Simulation summary

Compound & Space group & Method & Formation energy [eV per atom] \\
\hline
K2CuBr & Cmcm & SG4 & -0.61 \\